First-principles data

- ZrPdGe (space group P21/m, #11), (010) surface, t_film = 3.9 Å: PBEsol electron affinity 4.39 eV
- AgAlSnSe4 (space group Imma), Sb substituting for Se (next to 1 Ag, 2 Al and 1 Sn), 1 in 16: BEEF-vdW ΔE_sub 1.69 eV
- Nb2CSe2 (space group R-3m): r2SCAN+D3(BJ) unit-cell edge length a 3.320 Å, c 27.23 Å, calculated density 6.819 g/cm³, mean nearest-neighbor separation 2.391 Å, average interlayer distance d 9.075 Å
- Ir5RhAl6 (space group Cmmm, #65), (010) surface, t_film = 6.3 Å: PBEsol (remark: doubtful) density of electronic states g(E) within roughly 0.2 eV on either side of the Fermi level 0.448 states/eV per atom
- Ca2MnO4 (space group Pbam), (010) surface, 13.9 Å film: HSE06 mean nearest-neighbor separation 2.004 Å, geometric slab thickness excluding atomic radii 12.69 Å, shortest interatomic contact 1.852 Å
- Nb3VS6 (space group P6322), Cr substituting for V, 1 in 4: HSE06 total spin moment per cell 9.08 Bohr magnetons, largest atomic spin magnetic moment 2.889 Bohr magnetons
- WSnS2Se2 (space group Cm), sheet, 1 layer: HSE06 (remark: doubtful) E_vac − EF 5.91 eV
- Rh3In (space group Pmmn, #59), (100) surface, t_film = 9.0 Å: PET-OMAD-S (machine-learned potential) surface energy per unit area 1.56 J/m^2